First-principles data

Calculations on a 6-atom nickel cluster supported on β-Si₃N₄(10-10) bearing 4.5 NH₂ and 4.5 NH per square nanometre (lowest-lying isomer found, unreacted with the support) with rev-vdW-DF2 (remark: the same calculation in r2SCAN+rVV10 missed its lab check; may include a change of the surface itself; an atom lies within the surface; rests on an intact structure that is metastable against reacting with the surface) yield an E_(N−1) + E1 − EN (adsorbed clusters and isolated adatom) of 1.09 eV.

Calculations on a 5-atom Mg cluster on bare ZrN(100) (lowest form found, unreacted with the surface) with r²SCAN+rVV10 (remark: this method missed its lab check; a larger cell may hold a lower, longer shape; the program warned about an electronic state) yield an E_(N−1) + E1 − EN (adsorbed clusters and isolated adatom) of 0.52 eV.

With r²SCAN+rVV10, we obtain for Mg ad-cluster of 5 atoms on Ta(110) (lowest-lying isomer found, unreacted with the support) (remark: this method missed its lab check; a larger cell may hold a lower, longer shape) an E_(N−1) + E1 − EN (adsorbed clusters and isolated adatom) of 0.01 eV.